Calculations on La3MoO7 (space group P212121) with r2SCAN+U yield a shear modulus of 58.6 GPa, a Young's modulus (Y) of 151 GPa, a Poisson's ratio of 0.29, a crystallographic density D_x of 6.31 g/cm³, an incompressibility K of 111 GPa and a universal elastic anisotropy index of 0.48.
With r2SCAN+U, we obtain for ZnNi2O4 (space group I41/amd) a shear modulus of 69.3 GPa, a Young's modulus (Y) of 184 GPa, a Poisson's ratio of 0.33, a crystallographic density D_x of 5.93 g/cm³, an incompressibility K of 182 GPa and a universal elastic anisotropy index of 0.74.